Calculated properties

Crystal; Symmetry; System; Functional; Workfunction [eV]
YVGe; P4/nmm; (100) surface, 3.9 Å film; DFT (PBEsol); 3.22
MgPd3P; -; film with its surfaces parallel to the (010) planes, roughly 8 angstroms thick, using the ordered phase's crystallographic axes, outermost magnesium atoms replaced by lithium; DFT (PBEsol); 4.44